Computed values

Task: estimate the ωB97M-V/C-PCM//B3LYP-D4 result for H$_{2}$F$_{3}$⁻-mediated Si–O bond scission in the SiO$_{2}$ model cluster Si(OH)F$_{2}$-OSiH$_{3}$ in water (3 further explicit waters, etchant at 1 mol/L, associative path) (remark: this method missed its lab check).
Answer: Gibbs energy change from the separated reactants to the first intermediate (adduct) at 25 °C 4.9 kJ/mol

Task: estimate the DLPNO-CCSD(T)/CBS//B3LYP-D4 plus ωB97M-V/SMD solvation result for the aqueous cleavage of the Si-N bond of SiCl(OH)2-NHSiH3 (a cluster model of nitride with leftover Cl) by F⁻ (3 further explicit waters, etchant at 1 mol/L, associative path) (remark: this method missed its lab check).
Answer: Gibbs energy change from the separated reactants to the first intermediate (adduct) at 25 °C -15.7 kJ/mol, TS2 free energy referenced to the free reactants (H-transfer step, T = 25 °C) 64.5 kJ/mol, Gibbs free energy of the second intermediate (adduct) relative to the separated reactants at 25 °C 56.7 kJ/mol and G(TS3, Si-N breaking) − ΣG(isolated reactants) at 25 °C 69.3 kJ/mol

Q: What does r²SCAN-D4/SMD//B3LYP-D4 give for the aqueous cleavage of the Si-C bond of SiF$_{3}$-CH$_{2}$F (a cluster model of a low-k film, as made or after a plasma) by HF$_{2}$⁻ (3 further explicit waters, etchant at 1 mol/L, associative path) (remark: this method missed its lab check)?
A: The Gibbs energy change from the separated reactants to the first intermediate (adduct) at 25 °C is -33.2 kJ/mol, the G$_{rel}$ of the second TS (H transfer and Si–F bond formation, 25 °C, zero at the isolated reactants) is -7.6 kJ/mol, the Gibbs free energy of the second intermediate (adduct) relative to the separated reactants at 25 °C is -22.0 kJ/mol, the Gibbs energy of the third transition state relative to the separated reactants (Si-C breaks and 2 H transfers, 25 °C) is 51.7 kJ/mol and the G(product complex) − G(separated reactants) at 25 °C is -160.9 kJ/mol.

Q: What does PBE0-D3(BJ)/SMD//B3LYP-D4 give for the aqueous cleavage of the Si-C bond of SiF$_{3}$-C$_{6}$H$_{5}$ (a cluster model of a low-k film, as made or after a plasma) by OH⁻ (3 further explicit waters, etchant at 1 mol/L, associative path) (remark: this method missed its lab check)?
A: The Gibbs energy change from the separated reactants to the first intermediate (adduct) at 25 °C is -55.7 kJ/mol, the relative free energy of TS2 at 25 °C (Si-O bond formation, separated reactants taken as zero) is -13.5 kJ/mol, the Gibbs free energy of the second intermediate (adduct) relative to the separated reactants at 25 °C is -11.8 kJ/mol, the free energy of transition state 3 relative to the isolated reactants, Si-C rupture and H transfer, 25 °C is 71.2 kJ/mol and the G(product complex) − G(separated reactants) at 25 °C is -147.3 kJ/mol.

Task: estimate the LC-ωPBE-D3(BJ)/SMD//B3LYP-D4 result for Ge–O bond cleavage in GeCl(OH)$_{2}$-OGeH$_{3}$ (a cluster model of GeO$_{2}$) by H$_{3}$PO$_{4}$ in aqueous solution (3 further explicit waters, etchant at 1 mol/L, associative path) (remark: this method missed its lab check).
Answer: Gibbs energy change from the separated reactants to the first intermediate (adduct) at 25 °C 5.7 kJ/mol

Q: What does ωB97M-V/SMD//B3LYP-D4 give for the splitting of the Si–Si bond of the SiGe model cluster SiF$_{3}$-Si(SiH$_{3}$)(GeH$_{3}$)$_{2}$ on reaction with the F⁻ anion under aqueous conditions (3 further explicit waters, etchant at 1 mol/L, associative path) (remark: this method missed its lab check)?
A: The Gibbs energy change from the separated reactants to the first intermediate (adduct) at 25 °C is -26.8 kJ/mol, the relative free energy of TS2 at 25 °C (Si-O bond formation, separated reactants taken as zero) is -4.6 kJ/mol, the Gibbs free energy of the second intermediate (adduct) relative to the separated reactants at 25 °C is -15.9 kJ/mol, the Gibbs energy of the third transition state relative to the separated reactants (Si-Si breaks and H transfer, 25 °C) is 21.0 kJ/mol, the free energy of the third intermediate, with the bond cleaved and a new group attached to the centre, with respect to the isolated reactants at 25 °C is 5.0 kJ/mol and the G(product complex) − G(separated reactants) at 25 °C is -119.2 kJ/mol.